Computed values

When a Ga atom (bonded to 5 O at 1.87 to 1.99 Å) in amorphous InGaZnO4 (defect-free, melt-quenched sample 2) is calculated with LAK on r2SCAN geometries (remark: such values missed their lab check; a learned potential made the glass), the C_Q (e²qQ/h) of ⁷¹Ga is 10.4 MHz.